DFT results

When the reaction RuO4 → RuO3* + O* at a full inhibitor layer of butylphosphonic acid (bound by BuPO3H2 → PC4H10O3* + ½ H2; 5.7 per nm²), less one molecule per cell, on clean Ru(0001) surface (in-plane cell area 1.57 nm²) is calculated with rev-vdW-DF2//r2SCAN+rVV10 (remark: not checked against measurements; other bonds change too; the reference layer relaxed to a lower form; the top may be a constrained point on the way into the layer), the transition-state energy relative to the separated reactants is -0.97 eV and the shift of the transition-state energy by the inhibitor, inhibited less uninhibited surface, each at its best site is 3.57 eV.
When a B–vacancy defect pair (BGa–VGa) in alpha-GaN (net spin moment: 3 μB for charge 0, 2 μB for charge -1, metastable defect configuration for charge -1) is calculated with DFT-r2SCAN (remark: the spin is unsure), the mass-weighted lattice relaxation ΔQ between the 0 and -1 charge states is 1.37 amu^½ Å and the maximum atomic displacement between charge states 0 and -1 is 0.07 angstrom.
We ran ωB97M(2) with measured sublimation enthalpies and rev-vdW-DF2's formation energy of the solid on the reaction 1/2 [Al(N(CH3)2)3]2(g) + RuO4(g) + 11/2 H2(g) → RuAl(s) + 3 HN(CH3)2(g) + 4 H2O(g) (remark: the same calculation in ωB97M-V missed its lab check) and found that its ΔH_rxn(298 K) is -6.55 eV.
When C on O's site next to interstitial H in monoclinic HfO2 [P21/c] (on the O site with 3 Hf neighbours at a mean 2.08 Å, net spin 0 μB at charge +3 and 1 μB at charge +2, in a metastable form at charge +3) is calculated with DFT-HSE06 (remark: it has rearranged away from the named sites; one charge is never the lowest (negative U); such energies were too low in their lab check), the E_abs for electron photoemission to the conduction band from q = +2 (vertical) is 5.42 eV.
We ran ωB97M-V/C-PCM//B3LYP-D4 on the aqueous cleavage of the Si-O bond of SiF3-OSi(OH)2F (a cluster model of SiO2) by HF with H3O⁺ (3 further explicit waters, etchant at 1 mol/L, its parts already together, associative path) (remark: this method missed its lab check) and found that its ΔGPC relative to isolated reactants (T = 25 °C) is 52.8 kJ/mol.
We ran DFT-HSE06 on a vacancy–Li defect pair (v_Si–Li_i) in diamond cubic Si [Fd-3m] (total spin moment of 2 μB in the -1 charge state and 1 μB in the -2 charge state) (remark: the spin is unsure; such values missed their lab check) and found that its emission linewidth at 0 K for hole capture by the -2 charge state is 0.13 eV.
When an O atom (bonded to 3 Ga; 2.64 Å from the defect) at interstitial H (charge +1; as a hydroxyl; nearest metals Ga at 2.4 Å, Ga at 2.6 Å, Ga at 2.6 Å, Ga at 2.8 Å and Ga at 3.4 Å) in amorphous gallium zinc oxide with an atomic Ga:Zn ratio of 5:1 is calculated with DFT-r2SCAN (remark: such values missed their lab check; a learned potential made the glass; includes a lasting rearrangement of the glass), the C_Q (e²qQ/h) of ¹⁷O is 5.07 MHz and the electric-field-gradient (EFG) asymmetry η is 0.39.
We ran LAK on r2SCAN geometries on an H atom (neighbours Ga at 1.65 Å (which has 3 O), Zn at 1.72 Å (3 O); nearest O at 2.75 and 2.85 Å) at an O vacancy holding one H (charge 0; as H on metal; the missing O was bonded to 1 Ga and 2 Zn; nearest metals Ga at 1.7 Å, Zn at 2.1 Å, In at 2.6 Å, Zn at 3.0 Å and Zn at 3.4 Å) in amorphous InGaZnO4 (remark: a learned potential made the glass; this form is never the stable one in HSE06) and found that its local s spin magnetization inside the PAW sphere is 0.008 electrons.